Crystal & Space group & Theory & Remark & Mixing enthalpy with respect to F-43m ScAuSn and F-43m ScAuGe [meV per atom] \\
\hline
Sc$_4$Au$_4$SnGe$_3$ & P-43m & HSE12 & doubtful: it includes the strain energy of another functional's geometry & 11.64 \\